DFT results

| Compound | Symmetry | System | Method | Volume [Å³/atom] |
|---|---|---|---|---|
| GeSi₃ | P3m1 | - | DFT-PBEsol | 20.6 |
| aluminum gallium nitride (AlGaN₂) | P6̄m2 | 1/1 superlattice | DFT-PBE | 10.8 |